Simulation summary

PBEsol run on titanium monosilicide, (100) film, around 10 angstroms thick, outermost silicon swapped out for carbon finished: average nearest-neighbor distance = 2.230 angstrom, height difference Δz between the highest and lowest atoms = 7.784 angstrom, substituent–host NN distance in the slab = 2.058 angstrom
PBEsol run on PtPdGe₂ (space group Pmn2₁, No. 31), neutral missing palladium atom, periodic cell with 32 atoms finished: mean radial shift ⟨Δr⟩ of the defect's first neighbours (negative if inward) = -0.080 angstrom, displacement d_max of the most displaced host atom = 0.224 angstrom
r2SCAN run on Na₆ZnSn₂ (space group C2/m, No. 12), (010) slab, film 5.4 angstroms in thickness (remark: doubtful: it includes the strain energy of another functional's geometry) finished: specific surface energy = 0.34 J m⁻²
PET-OMat-S (machine-learned potential) run on NbWMo₂S₈ (space group P3m1, No. 156), neutral missing molybdenum atom (site 2 of 2), 36-atom supercell, referenced to the pure elements (remark: doubtful: it includes the strain energy of another functional's geometry) finished: defect formation enthalpy ΔHf = 6.06 eV
PBEsol0 run on Cd₃S₂Te (space group P3m1, No. 156), neutral missing cadmium atom (next to 1 S and 3 Te), biaxial ε∥ = -3%, (0001) plane in the ordered lattice's basis, cell size 24 atoms finished: calculated largest gap near EF = 0.596 eV, calculated energy gap between occupied and unoccupied states = 0.000 eV
MACE-MPA-0 (machine-learned potential) run on TiCrC₂ (space group R-3m, No. 166) (remark: without LO-TO splitting) finished: ω_max(Γ) = 614 cm^-1
PBEsol run on D022 TaAl3 (space group I4/mmm), (100) surface, 7.7 Å film (remark: doubtful: it includes the strain energy of another functional's geometry) finished: specific surface energy = 2.17 J m⁻²
PET-OMAD-S (machine-learned potential) run on YAl₃N₄ (space group Cm, No. 8), (010) slab, film 6.6 angstroms in thickness finished: specific surface energy = 1.34 J m⁻²
PBE run on HfNbAlC (space group P-3m1, No. 164) finished: atomic volume = 15.7 Å3/atom
PBEsol run on lithium niobate (space group C2/c, No. 15), (001) slab, film 4.9 angstroms in thickness finished: average nearest-neighbor distance = 1.852 angstrom, vertical distance between the film's topmost and bottommost nuclei = 3.221 angstrom, minimum distance between any two atoms = 1.784 angstrom
r²SCAN+D4 run on CsCl-type cesium auride, (110) slab, film 15.5 angstroms in thickness (remark: doubtful: it includes the strain energy of another functional's geometry) finished: specific surface energy = 0.22 J m⁻²
vdW-DF-cx run on HfZr2CN2 (space group Immm), (001) surface, 19.6 Å film finished: mean density of states in a window of roughly ±0.2 eV centred on EF = 0.284 states/eV per atom
PBEsol run on sodium tantalate (space group R3c, No. 161), (11-20) slab, film 11.0 angstroms in thickness finished: specific surface energy = 1.16 J m⁻²
r²SCAN+D3(BJ) run on MgCd₂Cl₆ (space group P-31m, No. 162), sheet, 1-layer (remark: doubtful) finished: hole conductivity effective mass (directional harmonic mean) = 1.485 m_e
r2SCAN run on PtSn₄ (space group C2/c, No. 15), neutral oxygen in an interstitial position, periodic cell with 30 atoms finished: mean density of states in a window of roughly ±0.4 eV centred on EF = 0.298 states/eV per atom
PBE run on ilmenite-type zinc metatitanate (space group R-3, No. 148), (11-20) slab, film 7.6 angstroms in thickness finished: conduction band minimum below the vacuum level = 3.97 eV
LDA run on HfPtSe₂Te₂, sheet finished: mean density of states in a window of roughly ±0.4 eV centred on EF = 0.256 states/eV per atom
MACE-MPA-0 (machine-learned potential) run on RhAl₃ (space group P4/mmm, No. 123), (110) slab, film 10.1 angstroms in thickness finished: specific surface energy = 1.27 J m⁻²
r2SCAN run on ordered GeS₀.₂Te₀.₈ (space group Cm, No. 8), (010) slab, film 8.2 angstroms in thickness finished: conduction band minimum below the vacuum level = 4.00 eV
LDA run on KYC₄ (space group C2/m, No. 12), (010) slab, film 7.7 angstroms in thickness finished: conduction band minimum below the vacuum level = 3.42 eV
PBE run on RuNiAl2 (space group P4/mmm), (110) surface, 6.3 Å film finished: E_vac − EF = 4.78 eV
r2SCAN run on Zn3InSe3S (space group P4/mmm) finished: atomic volume = 19.6 Å3/atom
PBE run on Mg2SnSiN4 (space group I-4), B substituting for Si, 1 in 4 finished: net spin magnetization integrated over the cell = 0.999 μ_B, maximum local spin moment = 0.126 μ_B
HSE06@PBE run on wurtzite gallium arsenide (space group P6₃mc, No. 186), (11-20) slab, film 10.0 angstroms in thickness finished: valence band maximum below the vacuum level = 5.45 eV; vs lab value: GaAs (F-43m): ionisation energy 5.4 eV
HSE06 run on ZrSSe (space group P3m1, No. 156), sheet, 1-layer finished: calculated lowest direct band-gap energy E_dir = 2.044 eV
PBE+D4 run on ordered GaSe₀.₅S₀.₅ (space group P3m1, No. 156), cadmium dopant on a gallium site (site 4 of 4), substituted fraction x = 1/16 (remark: doubtful: it includes the strain energy of another functional's geometry) finished: substitution energy = 1.06 eV
SevenNet-0+D3(BJ) (machine-learned potential) run on Na₃Cl₂I (space group P-3m1, No. 164), neutral missing sodium atom (next to 6 Cl), 24-atom supercell, referenced to the pure elements finished: defect formation enthalpy ΔHf = 3.23 eV
PBEsol run on Zr₂TiN₃ (space group Immm, No. 71), oxygen dopant on a nitrogen site (site 1 of 2), x_O = 16.7% finished: mean density of states in a window of roughly ±0.4 eV centred on EF = 0.398 states/eV per atom
PBE run on cotunnite-type calcium fluoride, bismuth dopant on a calcium site, substituted fraction x = 1/8 finished: net spin magnetization integrated over the cell = 1 μ_B, maximum local spin moment = 0.455 μ_B
LDA run on lead sulfide, (001) film, around 15 angstroms thick, outermost lead swapped out for tin finished: valence band maximum below the vacuum level = 4.73 eV
PBEsol run on CoAu (space group P4/mmm, No. 123) finished: total magnetic moment per atom = 0.86 μ_B/atom
LDA run on CuPt-ordered Ga₀.₅Al₀.₅As (space group R3m, No. 160), (11-20) slab, film 4.0 angstroms in thickness finished: valence band maximum below the vacuum level = 5.63 eV